When a Zn atom (neighbours O at 1.95, 1.95, 1.98 and 1.99 Å; nearest metal Zn at 2.75 Å; 3.22 Å from the defect) at an O vacancy (charge +2; the missing O was bonded to 1 In, 2 Ga and 1 Zn; nearest metals In at 2.2 Å, Ga at 2.2 Å, Ga at 2.4 Å, Zn at 3.1 Å and Ga at 3.2 Å) in amorphous oxide with a metal composition of In:Ga:Zn = 4:2:3 is calculated with r2SCAN ΔSCF (remark: not checked against measurements; a learned potential made the glass; the structure isn't a minimum in HSE06; without the cell's charged background, about 0.2 eV higher per unit of positive charge), the Zn 2p chemical shift in binding energy, referenced to the average of all Zn sites in the defect-free film is -0.22 eV.
We ran r2SCAN+rVV10//rev-vdW-DF2 on the overall reaction TaF5(g) + (13/4) SiH4(g) = TaSi2(s) + (5/4) SiF4(g) + (13/2) H2(g) (remark: this method missed its lab check, putting depositions too far uphill) and found that its electronic reaction energy ΔEr is -3.11 eV, its free energy of reaction, ΔGr, at 200 °C and a partial pressure of 1 bar for each gas is -4.76 eV, its free energy of reaction, ΔGr, at 300 °C and a partial pressure of 1 bar for each gas is -5.07 eV and its free energy of reaction, ΔGr, at 400 °C and a partial pressure of 1 bar for each gas is -5.39 eV.
We ran GGA-PBEsol on MgCu4In [#216] (remark: not checked against measurements) and found that its Fermi surface area (both spin channels included) is 35.5 Å⁻², its Fermi velocity averaged over the Fermi surface is 8.00 ×10⁵ m/s and its DOS at EF is 0.448 states/(eV atom).
We ran LAK on r2SCAN geometries on an O atom (bonded to 2 In and 2 Zn; 3.96 Å from the defect) at interstitial H (charge +1; as a hydroxyl; nearest metals In at 2.6 Å, In at 2.6 Å, Ga at 2.8 Å, Zn at 3.1 Å and In at 3.1 Å) in low-density a-InGaZnO4 (ρ = 5.53 g/cm³) (remark: such values missed their lab check; a learned potential made the glass; includes a lasting rearrangement of the glass) and found that its oxygen-17 quadrupolar coupling C_Q is 1.97 MHz.